DFT results

crystal; system; theory; remark; interatomic distance from Hf averaged over its first nearest neighbors (1NN) [angstrom]; minimum nearest-neighbor bond length d_min of Hf [angstrom]; maximum nearest-neighbour distance of Hf [angstrom]; off-centre displacement of hafnium [angstrom]; average distance from the original host atom to its nearest neighbors before substitution [angstrom]
Hf_Zn-doped MgZnO2 (Pmc21) at 6.25% site fraction, 1.3×10²¹ Hf/cm³; ordered alloy, periodic array of neutral dopants, at the undoped r2SCAN lattice, site symmetry m; r2SCAN meta-GGA; not checked against measurements; 2.013; 1.945; 2.068; 0.20; 1.982